According to PBEsol, the (11-20) surface of Sc4Ru2ZnGa (space group No. 166) (6.9 Å thick) has a work function of 3.89 eV.
According to MS-PBEl, a (311)-cut slab of ytterbium trialuminide (thickness ~8 Å, Ga replacing the outermost Al atoms) has a work function of 3.32 eV.
At the r²SCAN level, the (110) surface of VPd2Ag (space group No. 123) (5.9 Å thick) shows a work function of 4.54 eV.
At the HSE06 level, the (11-20) surface of Pt2NiGe4 (space group No. 166) (7.8 Å thick) shows a work function of 4.73 eV.
According to r²SCAN, the (10-10) surface of Fe2Co3Ge (space group No. 164) (3.4 Å thick) has a work function of 3.91 eV.
According to r²SCAN, the (110) surface of Zr2PdGa (space group No. 123) (4.3 Å thick) has a work function of 3.75 eV.
According to r2SCAN+SOC, the (11-20) surface of Sr2AuAl (space group No. 160) (6.7 Å thick) has a work function of 2.98 eV.
At the LDA level, the (100) surface of Y2CuSe (space group No. 63) (7.7 Å thick) shows a work function of 3.13 eV.
According to r²SCAN, a (100)-cut slab of Ta2NbAl2 (slab thickness of about 14 Å, indexed in the ordered cell, Al atoms nearest the surface replaced with Zn) has a work function of 4.29 eV.
At the r²SCAN level, the (010) surface of SrAgCrTe3 (space group No. 11) (6.3 Å thick) shows a work function of 4.20 eV.
At the PBEsol level, a (10-10) film of Sr3PdSn3Bi2 (about 14 Å thick (on the ordered crystal's own axes), with Ba for the outermost Sr) shows a work function of 2.60 eV.
According to HSE06, the (100) surface of LaRhNP (space group P4/nmm) (7.8 Å film) has a work function of 3.01 eV.
At the r²SCAN level, the (11-20) surface of Mg4Pt2InAl (space group P-6m2) (9.0 Å film) shows a work function of 4.21 eV.
According to PBEsol, the (001) surface of ScZrGe (space group No. 129) (22.5 Å thick) has a work function of 3.14 eV.
According to r²SCAN, the (010) surface of V3Cu (space group No. 65) (3.9 Å thick) has a work function of 4.28 eV.
According to PBEsol, a (100)-cut slab of LaAu3Al3 (thickness ≈ 9 Å, indices referred to the ordered cell) has a work function of 4.14 eV.
At the r²SCAN level, the (10-11) surface of ScFe6Ge6 (space group P6/mmm) (3.8 Å film) (remark: not the ground state) shows a work function of 4.65 eV.
At the HSE06 level, the (001) surface of Au4Cu2Zn3 (space group No. 12) (17.7 Å thick) shows a work function of 4.41 eV.
According to r²SCAN, the (010) surface of LaYPt2 (space group No. 38) (3.8 Å thick) has a work function of 2.60 eV.
At the HISS level, the (010) surface of Ti3Pt2PdZn2Al (space group No. 38) (6.4 Å thick) shows a work function of 4.52 eV.
According to rMS-RPBEl, the (001) surface of AuAg3 (space group Cmcm) (9.4 Å film) has a work function of 4.32 eV.
According to PBEsol, the (11-20) surface of TaV3Ga2C2 (space group No. 156) (7.4 Å thick) has a work function of 3.81 eV.
According to PBEsol, the (11-20) surface of YbCuSb (space group No. 186) (8.9 Å thick) has a work function of 3.48 eV.
At the MVS level, the (001) surface of YGe (space group No. 141) (16.0 Å thick) shows a work function of 2.34 eV.
According to HSE06, the (10-10) surface of MoPd2Au2 (space group No. 164) (4.8 Å thick) (remark: doubtful) has a work function of 4.76 eV.
According to PBEsol, the (101) surface of BaCaGa (space group No. 129) (12.9 Å thick) has a work function of 2.43 eV.
According to rev-vdW-DF2, a two-dimensional (2D) nanosheet of TaMo3S4Se4 (space group No. 6) (thickness of 2 layers) (remark: doubtful) has a work function of 5.48 eV.
According to HISS, a (100)-cut slab of Fe3Ir (~8 Å slab cut parallel to {0001} of the hexagonal parent structure, with Mn occupying the outermost Fe sites) (remark: doubtful) has a work function of 4.58 eV.
At the r²SCAN level, the (11-20) surface of Ti2PtAgAl2 (space group P-6m2) (8.8 Å film) shows a work function of 4.71 eV.
At the optB88-vdW level, the (100) surface of TiTa2Si2 (space group No. 127) (6.6 Å thick) shows a work function of 4.50 eV.
According to r2SCAN+SOC, the (001) surface of CuPSe (space group No. 62) (5.4 Å thick) has a work function of 4.93 eV.
According to BEEF-vdW, the (010) surface of SrZnSn2 (space group No. 11) (11.3 Å thick) has a work function of 4.02 eV.